Q: What does r²SCAN give for Ca2Lu3GaSi2O12(001) [I41/acd] (remark: may be polar)?
A: The surface energy is 1.93 J/m2.

Q: What does r²SCAN give for the (001) surface of Li2PdAl [P42/mmc]?
A: The surface energy is 1.07 J/m2.